First-principles data

| formula | system | theory | remark | initial-state O 1s core-level binding energy shift relative to the O average in the defect-free film [eV] | O 1s binding energy shift in the initial-state approximation, relative to the same atom without the defect [eV] |
|---|---|---|---|---|---|
| amorphous InGaZnO4 | O atom (bonded to 1 In, 1 Ga and 2 Zn; 3.92 Å from the defect) at an O vacancy holding one H (charge -1; as H on metal; the missing O was bonded to 1 In, 1 Ga and 2 Zn; nearest metals Ga at 1.7 Å, Zn at 2.0 Å, Zn at 2.4 Å, In at 3.1 Å and Ga at 3.2 Å) | DFT (r2SCAN) | not checked against measurements; a learned potential made the glass; it may ionize in a larger cell; metals trap two of the electrons, and in HSE06 such forms are almost never as stable as charge +1; without the cell's charged background, about 0.2 eV higher per unit of positive charge; with the core hole its sign may differ | -0.37 | -0.18 |